{"formula": "W(110) with 8.0 F/nm² on the terrace", "case": "etch step *WO2F + *F → WO2F2(g) (the W is an adatom, and takes F from the terrace), surface unit cell of 1.13 nm²", "xc": "r2SCAN+rVV10", "remark": "the saddle may be that of another motion", "W-F distance at the transition state (a bond that the reaction forms) [Å]": 3.21, "W-F distance at the transition state (a bond that the reaction breaks, shortest of 3) [Å]": 1.95, "W-F distance at the transition state (a bond that the reaction breaks, longest of 3) [Å]": 3.59, "lower bound on the transition state's imaginary frequency [cm-1]": 108}
{"formula": "Ru(0001), with a quarter layer of O in hcp hollows (2×2)", "case": "reaction WF6 → WF5* + F* (dissociative adsorption), 1.01 nm² cell", "xc": "r2SCAN+rVV10", "remark": "the saddle covers only part of the step", "W-F distance at the transition state (a bond that the reaction breaks) [Å]": 4.15, "lower bound on the transition state's imaginary frequency [cm-1]": 61}